* SnSi2 (Imma), on the lattice of GeSi2: DFT-PBEsol B0 127 GPa
* WCrN (P4/nmm): PET-OMat-S (machine-learned potential) B0 309 GPa
* InAlO3 (Imma): DFT-PBEsol B0 197 GPa
* Ta3W4Ag (Pm): SevenNet-0 (machine-learned potential) B0 243 GPa
* Cu2GaAlO4 (P2/m): SevenNet-0 (machine-learned potential) B0 163 GPa
* HgZnSe2 (P3m1): DFT-PBEsol B0 56 GPa
* Ta5Nb3C8 (R3m): PET-OMAD-S (machine-learned potential) B0 293 GPa
* PbGe7 (Pmm2): GFN1-xTB (tight binding) B0 64 GPa
* LiNbSO (Imm2): SevenNet-l3i5 (machine-learned potential) B0 52 GPa
* Ga3PAs2 (I-4m2), on the lattice of In3PAs2: GFN1-xTB (tight binding) B0 27 GPa
* Ni3Zn3Sn2 (Pmm2): MACE-MPA-0 (machine-learned potential) B0 95 GPa
* half-Heusler ThPtSn: PET-OMat-S (machine-learned potential) B0 111 GPa
* Ag3NbS4 (P-43m): DFT-PBEsol B0 30 GPa
* MgGeN2 (R3m): PBE+D3(BJ) B0 125 GPa
* SnPd3 (Pm-3m), on the lattice of CoPd3: MACE-MPA-0 (machine-learned potential) B0 274 GPa
* Al3PAsSb (P3m1): DFT-PBE B0 63 GPa